Simulation summary

When an O atom (neighbours Ga at 1.79 Å (which has 4 O), Zn at 1.93 Å (4 O), Zn at 1.95 Å (5 O)) in non-crystalline In–Ga–Zn oxide with [In]:[Ga]:[Zn] = 1:4:1 (undefected host, quenched structure no. 7, broadening width 1 eV, energies corrected to reproduce the experimental peak in ZnO) is calculated with LAK with a full core hole on r²SCAN geometries (remark: not checked against measurements; a learned potential made the glass), the absolute height of the 1st of 4 peaks in the oxygen K-edge absorption spectrum is 0.92 Mb, the σ_peak (O K-edge, 2nd of 4 peaks) is 0.87 Mb, the O K-edge absorption cross section at the 3rd of 4 peaks is 0.48 Mb and the oxygen K-edge X-ray absorption cross section at peak 4 of 4 is 0.43 Mb.
We ran hybrid DFT (HSE06) on Zn-on-Al substitutional defect near the amorphous Al2O3/amorphous InGaZn4O7 heterointerface (at a depth of 0.9 Å in amorphous Al2O3 from interface 2, 5-fold coordinated by O) (remark: one site in one model) and found that its integrated spin density in charge state -1 is 0.00 μ_B, its nearest-neighbor distance of the Zn atom, to O, charge state -1 is 1.966 Å and its intrinsic atomic orbital charge, Zn atom, q = -1 is 1.54 e.
When a substrate-free Hf0.5Zr0.5O2 film 6 cation layers thick, cut parallel to the (-111) plane of the monoclinic P21/c crystal (Hf and Zr in alternate planes, with 2 H2O taken up on each face, doped with 1 Ti for Hf per 44 Å² cell, dopants in the middle layers) is calculated with r²SCAN+rVV10 (remark: not checked against measurements; sensitive to the arrangement of H; the k-mesh can miss a band edge), the surface ionization energy, face with the higher undoped-film vacuum level is 6.61 eV, the ionization potential, face with the lower vacuum level before doping is 6.46 eV, the EA of the face with the higher vacuum level before doping is 3.21 eV, the EA, face with the lower undoped vacuum level is 3.07 eV and the calculated bandgap (counting any surface states) is 3.4 eV.
When an O atom (bonded to 1 In, 1 Ga and 1 Zn at 1.91 to 2.13 Å) in non-crystalline In–Ga–Zn oxide with [In]:[Ga]:[Zn] = 2:3:1 (no defects, quench #3) is calculated with HSE06 on r²SCAN geometries (remark: such values missed their lab check; a learned potential made the glass), the ¹⁷O C_Q is 4.32 MHz.
We ran PBE0-D3(BJ)/SMD//B3LYP-D4 on OH⁻ attack on a Si(OH)F2-OSiH3 cluster representing SiO2 with Si–O bond rupture in aqueous medium (6 additional explicit water molecules, 1 M etchant, associative mechanism) (remark: this method missed its lab check) and found that its relative Gibbs energy of the post-reaction complex (25 °C, separated reactants as zero) is -37.2 kJ mol⁻¹.
When vacancy-assisted Ga migration in hexagonal NbN (niobium mononitride) (P-6m2, No. 187) (Nb-site substitutional–vacancy pair, vacancy also on the Nb site) is calculated with RPBE on r²SCAN geometries (remark: not checked against measurements), the Eb(solute–vacancy), with Eb > 0 for attraction is 0.38 eV.
We ran harmonic transition-state theory on optB88-vdW//rev-vdW-DF2 on the reaction Zr(CH3)2(Cp)* → Zr(CH3)2* + (Cp)* on Si-terminated ZrSi2(021) (axes c < a < b) (remark: the same calculation in rev-vdW-DF2 missed its lab check on barriers; only an estimate, as no saddle converged) and found that its log10(kf/s⁻¹) at 200 °C is -7.4, its log10(kf/s⁻¹) at 300 °C is -3.8, its log10(kf/s⁻¹) at 400 °C is -1.3 and its log10 of the backward rate constant in site⁻¹ s⁻¹ at 300 °C and unit coverages is 2.1.
When O-site C in alpha-gallia (q = -1, 1 unpaired spin, defect density 1e20 cm⁻³, RTA at 300 K without phonon-carrier scattering) is calculated with PBEsol (partly with r²SCAN force constants) + T-matrix and Boltzmann transport (remark: the same calculation in r2SCAN missed its lab check on dopants that give free carriers; the defect's scattering is probably a little low; leaves out scattering by the defect's spin or reorientation; the change in the bonds probably reaches beyond the atoms calculated), the cut-off frequency below which phonon modes account for 50% of the lattice heat conduction is 2.4 THz and the phonon mean free path at 50% cumulative thermal conductivity is 64 nm.